DFT results

InGaZnO4 in the amorphous phase, O atom (bonded to 1 In and 2 Ga; 3.58 Å from the defect) at an O vacancy (charge +2; the missing O was bonded to 1 In, 1 Ga and 2 Zn; nearest metals Ga at 2.0 Å, Zn at 2.1 Å, Zn at 2.2 Å, In at 2.4 Å and Ga at 3.5 Å) / LAK on r²SCAN geometries (remark: such values missed their lab check; a learned potential made the glass) / electric quadrupole coupling constant C_Q of the O-17 nucleus 4.64 MHz